Simulation summary

compound; symmetry; method; result
cubic ReRh3Be16Al4; P-43m; r2SCAN meta-GGA; electrical resistivity of a square nanowire 8 nm wide at 300 K (r2SCAN) 60.6 micro-ohm cm
Sr3CaB8O16; P-1; r2SCAN meta-GGA; "ion-clamped dielectric constant 2.73; min ω_opt(Γ) 55 1/cm; highest phonon frequency at Γ with the non-analytical term correction 1444 1/cm"